Compound, Symmetry, Theory, Result
SnGe3Se4, Cm, DFT-PBEsol, volumetric mass density 5.931 g/cm^3; average nearest-neighbor distance ⟨dNN⟩ 2.696 Å; lattice parameter along the a axis 7.018 Å; b lattice parameter 3.977 Å; cell parameter along the c axis 13.33 Å; lattice parameter β (conventional cell) 100.8 degrees
CuSb2GaS5, "P3m1, no. 156", PBE+D3(BJ), volumetric mass density 5.012 g/cm^3; average nearest-neighbor distance ⟨dNN⟩ 2.553 Å; lattice parameter along the a axis 3.740 Å; cell parameter along the c axis 14.69 Å; average distance from the S site to its first coordination shell 2.639 Å
MgMn2Te3, "P-3m1, no. 164", DFT-PBE, volumetric mass density 5.741 g/cm^3; average nearest-neighbor distance ⟨dNN⟩ 2.910 Å; lattice parameter along the a axis 4.165 Å; cell parameter along the c axis 19.91 Å; average distance from the Mg site to its 8 nearest neighbors 3.074 Å
InAg7Se4, "C2/m, no. 12", DFT-PBEsol, volumetric mass density 7.236 g/cm^3; average nearest-neighbor distance ⟨dNN⟩ 2.580 Å; lattice parameter along the a axis 11.70 Å; b lattice parameter 7.855 Å; cell parameter along the c axis 8.111 Å; lattice parameter β (conventional cell) 133.1 degrees